{"formula": "bismuth orthoborate", "sg": "Pna2_1, no. 33", "xc": "r2SCAN meta-GGA", "C11 [GPa]": 62.6, "C12 [GPa]": 6.0, "C13 [GPa]": 26.8, "C22 [GPa]": 84.5, "C23 [GPa]": 21.2, "C33 [GPa]": 77.9}